Computed values

WC run on K3NaTeSeO6 [P3] finished: enthalpy of mixing ΔH_mix from the P-3 end members K3NaTe2O6 and K3NaSe2O6 = 1.855 meV atom⁻¹